- AgTaO3 in R3c: GGA-PBEsol formation energy from the elements -2.05 eV atom⁻¹
- Nb3AsP2 in Cm, Cm order with 25% unlike pairs: GGA-PBEsol (remark: doubtful: it includes the strain energy of another functional's geometry) formation energy from the elements -0.98 eV atom⁻¹
- In4AsSb3 in Amm2: PET-MAD-S 1.6 (machine-learned potential) formation energy from the elements -0.26 eV atom⁻¹
- ordered Al1.5Ga0.5O3 in R32: PBE+D3(BJ) (remark: doubtful: it includes the strain energy of another functional's geometry) formation energy from the elements -2.73 eV atom⁻¹
- GaAlN2 in Cm: PET-OMat-S+D3(BJ) (machine-learned potential) formation energy from the elements -1.08 eV atom⁻¹
- ZrVC2 in R-3m: WC formation energy from the elements -0.68 eV atom⁻¹
- Hf4SSe5Te2 in Pm: MACE-MPA-0 (machine-learned potential) (remark: doubtful: it includes the strain energy of another functional's geometry) formation energy from the elements -1.10 eV atom⁻¹
- Ga4Al2P3Sb3 in Pm: SCAN (remark: doubtful: it includes the strain energy of another functional's geometry) formation energy from the elements -0.27 eV atom⁻¹
- W2Mo2SSe7 in Pm: PBE+D3(BJ) formation energy from the elements -0.66 eV atom⁻¹
- Y2ScAlO6 in P4/mmm: GGA-PBE formation energy from the elements -3.09 eV atom⁻¹
- Ba2Mn2OSe2F2 in I4/mmm, spins ferromagnetic: GGA-PBEsol formation energy from the elements -2.06 eV atom⁻¹
- PdCo4Si10 in I4/mmm: GGA-PBE formation energy from the elements -0.43 eV atom⁻¹
- InGaTe3 in P63/mmc: GGA-PBEsol formation energy from the elements -0.07 eV atom⁻¹
- NaLaPb2O6 in Amm2: GGA-PBEsol formation energy from the elements -1.62 eV atom⁻¹
- zinc-blende tungsten mononitride: PW91 formation energy from the elements 0.14 eV atom⁻¹ [measured: WN (phase not stated): formation enthalpy = -24 kJ/mol, or -0.124 eV/atom]
- Sn4NF4Cl in Cm: DFT-LDA (remark: doubtful: it includes the strain energy of another functional's geometry) formation energy from the elements -1.51 eV atom⁻¹
- AgInSb2 in P-6m2: MACE-MPA-0 (machine-learned potential) formation energy from the elements 0.06 eV atom⁻¹
- α-tungsten trioxide in P4/nmm: DFT-LDA formation energy from the elements -2.45 eV atom⁻¹ [measured: WO3 (monoclinic, P21/c): formation enthalpy = -842.7 kJ/mol (298 K)]
- Al4HfGeSi2O14 in Cm: MACE-MPA-0 (machine-learned potential) formation energy from the elements -2.94 eV atom⁻¹
- Ag6GaSb in Pmm2: PBE+D3(BJ) (remark: doubtful: it includes the strain energy of another functional's geometry) formation energy from the elements 0.01 eV atom⁻¹
- NiSb in Fm-3m: rSCAN formation energy from the elements 0.04 eV atom⁻¹ [measured: NiSb (P63/mmc): formation enthalpy = -68 kJ/mol]
- Pb2Si3C3Sn2 in P3m1: PET-MAD-S 1.6 (machine-learned potential) (remark: doubtful: it includes the strain energy of another functional's geometry) formation energy from the elements 0.39 eV atom⁻¹
- Li2CaTa2O7 in I4/mmm: GGA-PBE (remark: doubtful: it includes the strain energy of another functional's geometry) formation energy from the elements -2.86 eV atom⁻¹
- Al2TeSe in R3m: PET-OMat-S+D3(BJ) (machine-learned potential) formation energy from the elements -0.43 eV atom⁻¹
- Ge3C in P3m1: RPBE (remark: doubtful: it includes the strain energy of another functional's geometry) formation energy from the elements 0.63 eV atom⁻¹
- CdCuS2 in R3m: PET-OMat-S (machine-learned potential) formation energy from the elements -0.32 eV atom⁻¹
- SnSrTi2O6 in P4/mmm: SevenNet-0+D3(BJ) (machine-learned potential) formation energy from the elements -2.79 eV atom⁻¹
- ScGaO3 in C2/m: SevenNet-l3i5 (machine-learned potential) formation energy from the elements -2.60 eV atom⁻¹
- cubic HfO2 in Fm-3m: GGA-PBE formation energy from the elements -3.39 eV atom⁻¹ [measured: HfO2 (phase not stated): formation enthalpy = -1113 kJ/mol (298 K)]
- Ba2ZrPbO6 in I4/m: r2SCAN meta-GGA (remark: doubtful: it includes the strain energy of another functional's geometry) formation energy from the elements -2.77 eV atom⁻¹
- CrCo4Si2 in Pnma: GGA-PBE formation energy from the elements -0.32 eV atom⁻¹
- tin dioxide (SnO2) in I-4: GGA-PBE formation energy from the elements -1.30 eV atom⁻¹ [measured: SnO2 (rutile, P42/mnm): formation enthalpy = -138.8 kcal/mol]